Task: estimate the DFT-r2SCAN result for Cu_{Se}× in Cs4 Cu1 K1 O2 Se1 in P4/mmm, #123 (36-site supercell) (remark: doubtful).
Answer: total magnetic moment per cell 0.500 μB and maximum local spin moment 0.058 μB

Q: What does BEEF-vdW give for Ga2 In12 P13 Sn1 in R3, #146?
A: The calculated largest energy gap near the Fermi level is 0.453 eV and the calculated gap between the highest occupied and lowest unoccupied levels is 0.000 eV.

Q: What does DFT-HSE06 give for La3 P1 Se2(010) surface in C2/m, #12 (6.4 Å thin film) (remark: doubtful: it includes the strain energy of another functional's geometry)?
A: The surface formation energy is 1.21 J/m2.

Q: What does DFT-r2SCAN give for HgZn4S3Te2 in R3m?
A: The lattice parameter a is 4.097 Å, the lattice parameter c is 50.31 Å, the crystallographic density D_x is 5.540 g/cm^3, the mean NN distance is 2.433 Å and the separation of the closest pair of atoms is 2.308 Å.

Q: What does DFT-PBEsol give for Pb1 Se5 Sr4 in I4/m, #87?
A: The E_form is -1.77 eV/atom.

Q: What does MS0 give for Ca1 Hf1 N2 in R3̄m, #166?
A: The V/N is 13.0 Å3/atom.

Q: What does r2SCAN+SOC give for the (110) surface of Y4AlSe2 in Cmcm (7.6 Å film)?
A: The electron work function is 3.18 eV.

Task: estimate the DFT-HSE06 result for As1 Ca1 Cu1(112̄0) surface in P6̄m2, #187 (10.2 Å thin film) (remark: doubtful).
Answer: E_vac − E_CBM 3.55 eV

Measurements on CoAsS (Pca21) find a band gap of 0.5 eV (cobaltite).
Task: estimate the HSEsol result for cobaltite (cobalt arsenide sulfide).
Answer: calculated bandgap energy 1.74 eV

Q: What does SOGGA11 give for S substituting for N (next to 3 Al and 1 Ga) in GaAl3N2P2 in Cm (1 in 8)?
A: The substitution energy is -0.12 eV.

Q: What does HISS give for a sheet of RhPoBr?
A: The calculated largest energy gap near the Fermi level is 2.460 eV and the calculated gap between the highest occupied and lowest unoccupied levels is 2.460 eV.

Task: estimate the r2SCAN+D3(BJ)-ATM result for V_{Cd}× (site 5 of 6) in ordered CdSe₀.₅Te₀.₅ in Pmm2, #25 (24-site supercell) (remark: doubtful).
Answer: total magnetic moment per cell 0.296 μB and maximum local spin moment 0.041 μB

Task: estimate the BEEF-vdW result for Co_{Cu} (8-fold site) in Cu1 Fe1 Sb1 in R3m, #160 (1 out of 8) (remark: doubtful).
Answer: total magnetic moment per cell 16.64 μB

Task: estimate the DFT-r2SCAN result for Nb1 Ta2 W3 in Cmmm, #65.
Answer: density of states within about 0.4 eV of the Fermi energy 0.711 states/eV per atom

Task: estimate the DFT-r2SCAN result for a (010)-oriented film of Ni1 Pt5 (≈12 Å thick, Pt → Cu substitution at the outermost Pt sites) (remark: doubtful).
Answer: electron work function 4.37 eV

Task: estimate the PET-OMat-S (machine-learned potential) result for the (110) surface of NbMoPt4 in Pmmm (4.5 Å film).
Answer: surface formation energy 1.80 J/m2

Q: What does DFT-PBEsol give for Cu1 Si4 Ti4(010) surface in C2/m, #12 (3.6 Å thin film)?
A: The density of states within about 0.2 eV of the Fermi energy is 1.159 states/eV per atom.

Q: What does PET-OMAD-S (machine-learned potential) give for the (110) surface of InAlAsSb in Pmn21 (7.5 Å film)?
A: The surface formation energy is 0.49 J/m2.

Q: What does DFT-r2SCAN give for W_{Ta}× (3-fold site) in C3 Nb1 Ta2 W1 in R3m, #160 (28-atom cell, μ_i = μ_i(pure element))?
A: The E_form is 0.89 eV.

Q: What does DFT-PBEsol give for anti-ThCr2Si2-type Gd₂BiO₂(100) surface (7.7 Å thin film)?
A: The surface formation energy is 1.00 J/m2.

Task: estimate the DFT-PBEsol result for Ca3MgS2O2 in Cmmm.
Answer: calculated bandgap energy 2.33 eV

Q: What does DFT-HSE06 give for Nᵢ× in Mn1 Ni4 Pd1 in F4̄3m, #216 (24-site supercell)?
A: The maximum local spin moment is 4.218 μB.

Task: estimate the DFT-PBEsol result for Ga_{Sn} in Au3 Sb2 Sn1 in I4/mmm, #139 (1 out of 5).
Answer: substitution energy 0.25 eV

Task: estimate the DFT-r2SCAN result for C3 Mo1 Si1 Ta1 in Cm, #8.
Answer: lattice parameter a 5.521 Å, b 3.186 Å, lattice parameter c 8.453 Å, crystallographic density D_x 7.617 g/cm^3, mean NN distance 1.981 Å and average distance from Mo to its 4 nearest neighbors 2.062 Å